Simulation summary

Formula, Space group, System, Theory, Magnetic moment [μB per atom]
ScMn2AlC, P4/mmm, spins antiparallel between neighbouring (110) planes, PBEsol, 0.00